Calculated properties

Calculations on B19 PtV (Pmma, #51) with DFT (r2SCAN) yield an average on-site plus induced spin moment μs per V of 1.44 Bohr magnetons.
With DFT (r2SCAN), we obtain for TiCoRhGe (F-43m) an average on-site plus induced spin moment μs per Co of 1.99 Bohr magnetons.
Calculations on BiAlRhO6 (P-31c) with DFT (r2SCAN) yield an average on-site plus induced spin moment μs per Rh of 1 Bohr magnetons.
With r2SCAN+rVV10, we obtain for MnTi2S6 (C2/m) an average on-site plus induced spin moment μs per Mn of 3 Bohr magnetons.
Calculations on Co3Y2Ge (R-3m, #166) with DFT (r2SCAN) yield an average on-site plus induced spin moment μs per Co of 1.24 Bohr magnetons.
With r2SCAN+U, we obtain for Ta2Mg2CuO8 (C2/c, #15) an average on-site plus induced spin moment μs per Cu of 1 Bohr magnetons.
With r2SCAN+rVV10, we obtain for GdLiTe2 (R-3m, #166) an average on-site plus induced spin moment μs per Gd of 7 Bohr magnetons.
With DFT (r2SCAN), we obtain for VNaO2 (C2/m, #12) an average on-site plus induced spin moment μs per V of 1.89 Bohr magnetons.
With DFT (r2SCAN), we obtain for Ag2Mg2AsO6 (C2/m) an average on-site plus induced spin moment μs per Ag of 0.38 Bohr magnetons.
With r2SCAN+U, we obtain for FeH2P2O7 (C2/c) an average on-site plus induced spin moment μs per Fe of 4 Bohr magnetons.
Calculations on BaGdCuO2(BO3) (P4bm) with r2SCAN+U yield an average on-site plus induced spin moment μs per Gd of 7 Bohr magnetons and an average on-site plus induced spin moment μs per Cu of 0.70 Bohr magnetons.
Calculations on PdAg6F8 (P-31m, #162) with DFT (r2SCAN) yield an average on-site plus induced spin moment μs per Pd of 2 Bohr magnetons.